- Co$_4$Fe$_6$MnNi (space group C2/m, monoclinic): DFT-PBEsol aggregate compressional wave velocity V$_P$ 6.172 km s⁻¹, S-wave velocity of the polycrystalline material 3.251 km s⁻¹, θ$_D$ from elastic constants 486.2 K
- CoPd2Al3 (space group P-3m1): DFT (r2SCAN) aggregate compressional wave velocity V$_P$ 5.729 km s⁻¹, S-wave velocity of the polycrystalline material 2.544 km s⁻¹, θ$_D$ from elastic constants 360.8 K
- Rb2SiGeH6 (space group Pm): HISS aggregate compressional wave velocity V$_P$ 2.840 km s⁻¹, S-wave velocity of the polycrystalline material 1.642 km s⁻¹, θ$_D$ from elastic constants 204.4 K
- Nb$_3$Ni$_2$Ta (space group Fmm2, orthorhombic): DFT-PBEsol aggregate compressional wave velocity V$_P$ 5.431 km s⁻¹, S-wave velocity of the polycrystalline material 2.599 km s⁻¹, θ$_D$ from elastic constants 351.0 K
- Pt3Pd3Ag3In2Ga (space group Cmm2): DFT-PBEsol aggregate compressional wave velocity V$_P$ 4.133 km s⁻¹, S-wave velocity of the polycrystalline material 1.885 km s⁻¹, θ$_D$ from elastic constants 251.5 K
- Nb$_2$TaTi (space group F$\bar{4}$3m, cubic): PET-OMat-S (machine-learned potential) aggregate compressional wave velocity V$_P$ 4.242 km s⁻¹, S-wave velocity of the polycrystalline material 1.394 km s⁻¹, θ$_D$ from elastic constants 180.3 K
- AgGaY$_2$ (space group Fm$\bar{3}$m, cubic): PET-OMAD-S (machine-learned potential) aggregate compressional wave velocity V$_P$ 4.069 km s⁻¹, S-wave velocity of the polycrystalline material 2.172 km s⁻¹, θ$_D$ from elastic constants 255.7 K
- Ca$_4$LaSe$_6$Y (space group C2/m, monoclinic): DFT-PBEsol aggregate compressional wave velocity V$_P$ 4.806 km s⁻¹, S-wave velocity of the polycrystalline material 2.796 km s⁻¹, θ$_D$ from elastic constants 315.5 K
- Ti2TaV3C4 (space group C2): DFT-PBEsol (remark: doubtful: it relaxed to a cell whose proportions differ from the given one's by over 8%) aggregate compressional wave velocity V$_P$ 7.577 km s⁻¹, S-wave velocity of the polycrystalline material 4.469 km s⁻¹, θ$_D$ from elastic constants 657.5 K
- GeSi (space group P$\bar{3}$m1, trigonal): DFT (r2SCAN) aggregate compressional wave velocity V$_P$ 6.551 km s⁻¹, S-wave velocity of the polycrystalline material 4.005 km s⁻¹, θ$_D$ from elastic constants 474.7 K
- SSe$_3$Si$_2$ (space group C2, monoclinic): DFT-PBEsol aggregate compressional wave velocity V$_P$ 3.504 km s⁻¹, S-wave velocity of the polycrystalline material 2.097 km s⁻¹, θ$_D$ from elastic constants 237.8 K
- CaYZn$_4$ (space group F$\bar{4}$3m, cubic): PET-OMat-S (machine-learned potential) aggregate compressional wave velocity V$_P$ 4.173 km s⁻¹, S-wave velocity of the polycrystalline material 2.308 km s⁻¹, θ$_D$ from elastic constants 283.5 K
- AsB$_2$Ga$_4$N$_4$P (space group Cm, monoclinic): PET-MAD-S 1.6+D3(BJ) (machine-learned potential) aggregate compressional wave velocity V$_P$ 7.694 km s⁻¹, S-wave velocity of the polycrystalline material 4.508 km s⁻¹, θ$_D$ from elastic constants 655.6 K
- AsKLiNaS$_4$ (space group I$\bar{4}$, tetragonal): DFT-PBEsol aggregate compressional wave velocity V$_P$ 4.193 km s⁻¹, S-wave velocity of the polycrystalline material 2.253 km s⁻¹, θ$_D$ from elastic constants 262.1 K
- IrNbPb (space group F$\bar{4}$3m, cubic): MACE-MPA-0 (machine-learned potential) aggregate compressional wave velocity V$_P$ 4.289 km s⁻¹, S-wave velocity of the polycrystalline material 2.099 km s⁻¹, θ$_D$ from elastic constants 253.0 K
- AgCu$_2$Ni$_2$Pd (space group Cmmm, orthorhombic): DFT-PBEsol aggregate compressional wave velocity V$_P$ 4.889 km s⁻¹, S-wave velocity of the polycrystalline material 2.500 km s⁻¹, θ$_D$ from elastic constants 341.1 K